gas-phase ion-pair formation e⁻ + ScCl3(NCMe) → ScCl2(NCMe)⁺ + Cl⁻ + e⁻, NCMe: acetonitrile; CCSD(T)//ωB97X-D3(BJ) (remark: not checked against measurements); thermochemical threshold at 0 K 7.62 eV